Simulation summary

[DFT (PBEsol)] (11-20) Co2Ag2Cu surface (R3m), 8.0 Å thick: net spin moment = 0.67 μ_B/atom
[r2SCAN+SOC] Mo15Si2Sb10 (Cm), two dopants in close proximity: mean density of states in a window of roughly ±0.4 eV centred on EF = 0.522 states/eV per atom
[optPBE-vdW] SrCuMnTe3 (P21/m) (remark: doubtful: it includes the strain energy of another functional's geometry): ΔHf = -0.62 eV per atom
[r2SCAN meta-GGA] (1 0 0) RhCo2Pt surface (I-4m2), 7.4 Å thick: net spin moment = 1.41 μ_B/atom
[DFT (PBEsol)] La2Ni2Sn (P4/mbm): cell volume per atom = 21.5 Å³ per atom
[r2SCAN+SOC] LaRhAgGa2 (Cmme), Cu substitutional on Ag (Cu_{Ag}), on 1 of 6 sublattice sites: mean density of states in a window of roughly ±0.4 eV centred on EF = 0.493 states/eV per atom
[r2SCAN meta-GGA] MoSi7C8 (I-4m2), Bi substitutional on Si (Bi_{Si}) (site 2 of 2), on 1 of 14 sublattice sites: mean density of states in a window of roughly ±0.4 eV centred on EF = 0.167 states/eV per atom, spin polarization around the Fermi energy = 2.34 %, total spin magnetic moment of the cell = 4.22 μB, largest atomic spin magnetic moment = 1.166 μB
[HSE03] niobium monosulfide (P-3m1), Ag substitutional on Nb (Ag_{Nb}), on 1 of 18 sublattice sites: mean density of states in a window of roughly ±0.4 eV centred on EF = 0.473 states/eV per atom